First-principles data

## step in which adsorbed CHC(O)CCHO and adsorbed O react to give adsorbed CC(O)CCHO and adsorbed OH on Ir(100)
optB88-vdW//rev-vdW-DF2 results
remark: the same calculation in rev-vdW-DF2 missed its lab check; a lower minimum lies just before the saddle
E_a relative to separately adsorbed reactants: 0.78 eV